Simulation summary

Task: estimate the PBEsol result for NaBaAs (space group #216).
Answer: static relative permittivity 11

Q: What does r²SCAN give for NaSrCaInBr6 (space group #146)?
A: The static relative permittivity is 9.

Task: estimate the PBEsol result for Rb2K2HgP2 (space group R-3m) (remark: doubtful).
Answer: static relative permittivity 8

Task: estimate the r²SCAN result for BaPbLu4O8 (space group #38) (-3% biaxial strain in the (001) plane).
Answer: static relative permittivity 28

Q: What does r²SCAN give for ordered BeZnTe0.5Se1.5 (space group #6)?
A: The static relative permittivity is 9.

Task: estimate the PBEsol result for Bi6WO12 (space group #148) (+4.5% shear strain between [1-100] and [11-20]).
Answer: static relative permittivity 59

Task: estimate the r2SCAN+D3(BJ)-ATM result for delafossite ScCuO2 (space group #166) (-2.4% uniaxial strain along [1-100]).
Answer: static relative permittivity 12

Q: What does PBEsol give for LuScAs2O8 (space group #119) (+3% shear strain between [001] and [100])?
A: The static relative permittivity is 12.

Q: What does r²SCAN give for Ba5AsP7 (space group #8) (remark: doubtful)?
A: The static relative permittivity is 25.

Task: estimate the PBEsol result for NaAg3ZrSe4 (space group P-43m) (-2% biaxial strain in the (111) plane).
Answer: static relative permittivity 8

Task: estimate the PBEsol result for ordered BeZn1.5Cd0.5Se2Te (space group #1).
Answer: static relative permittivity 10

Task: estimate the r²SCAN result for ordered Ba0.5Sr0.5SnN2 (space group #82) (-1% uniaxial strain along [110]).
Answer: static relative permittivity 16

Task: estimate the PBEsol result for PbMg4S3Se2 (space group #12).
Answer: static relative permittivity 26

Task: estimate the PBEsol result for LiTlS (space group #156).
Answer: static relative permittivity 15

Task: estimate the PBEsol result for Rb2GaH5 (space group #107).
Answer: static relative permittivity 6

Task: estimate the PBEsol result for RbLaO2 (space group #194).
Answer: static relative permittivity 18

Task: estimate the r²SCAN result for Ca5B3O9F (space group #8).
Answer: static relative permittivity 10

Q: What does r²SCAN give for NaLiCuPS4 (space group I-4) (+0.8% biaxial strain in the (001) plane)?
A: The static relative permittivity is 9.

Q: What does PBEsol give for Bi2In2S5O (space group P1) (-1.5% biaxial strain in the (010) plane)?
A: The static relative permittivity is 37.

Task: estimate the PBEsol result for Sr5SSe4 (space group I4/mmm) (at 2 GPa).
Answer: static relative permittivity 11

Q: What does LDA give for CsTlO2 (space group R-3m) (-0.75% biaxial strain in the (0001) plane)?
A: The static relative permittivity is 16.

Task: estimate the PBEsol result for Ca2BN2Cl (space group #166).
Answer: static relative permittivity 8

Q: What does r²SCAN give for wurtzite CdSe (space group P63mc) (-1.5% uniaxial strain along [11-20]) (remark: doubtful)?
A: The static relative permittivity is 10.
When unstrained CdSe (wurtzite, P63mc) is measured, the static permittivity is 10.6 (300 K).

Task: estimate the r²SCAN result for anticotunnite Li2O (+1% uniaxial strain along [010], other dimensions held).
Answer: static relative permittivity 13
Experimentally, unstrained Li2O (Fm-3m) has a static permittivity of 6 (at 7-15 GHz, before irradiation, microwave cavity perturbation).

Q: What does PBEsol give for KSbSe2 (space group C2/c) (remark: doubtful)?
A: The static relative permittivity is 17.

Task: estimate the r²SCAN result for CaSiTeO6 (space group #188) (+1.5% uniaxial strain along [0001]).
Answer: static relative permittivity 9

Task: estimate the r²SCAN result for AlHfNbO6 (space group #163).
Answer: static relative permittivity 40

Q: What does PBEsol give for Ba2CdF6 (space group #71)?
A: The static relative permittivity is 13.

Task: estimate the r²SCAN result for ordered MgHf0.5Ti0.5O3 (space group #146) (+1.5% uniaxial strain along [0001], other dimensions held).
Answer: static relative permittivity 21

Task: estimate the r²SCAN result for monoclinic ScOF (space group #14).
Answer: static relative permittivity 12

Q: What does PBEsol give for BiAsO4 (space group #88) (-0.5% biaxial strain in the (110) plane)?
A: The static relative permittivity is 29.

Q: What does PBEsol give for Ba3Sr3P3I2Cl (space group #8)?
A: The static relative permittivity is 16.